First-principles data

BiLaTe3 (#166); r2SCAN+rVV10; net magnetic moment 0.00 μB per atom
lithium arsenate (Li3AsO4) (#31); r2SCAN; oxidation limit against Li 4.06 V; reduction limit against Li 1.42 V; capacity for Li of the first step of oxidation 336 mAh/g; capacity for Li of the first step of reduction 336 mAh/g